First-principles data

compound  symmetry  theory  remark  theoretical band gap [eV]
BaEr2Se4  #62  HSEsol  4f levels left out  1.96